Computed values

With r²SCAN, we obtain for Mg2SeTe (I-42d) a calculated min. direct gap of 3.009 eV. With HSE, we obtain for Al₆PtNiCo₄ (C2/m) (remark: doubtful) a volume per atom of 12.2 Å3/atom. With HSE, we obtain for the BiCuO₃(100) surface (Pnma) (9.9 Å film) a density of electronic states g(E) within roughly 0.2 eV on either side of the Fermi level of 0.303 states/eV per atom. With WC, we obtain for the Cd₃Mg₂STe₄(010) surface (Cm) (9.0 Å film) an ionization energy of 5.62 eV.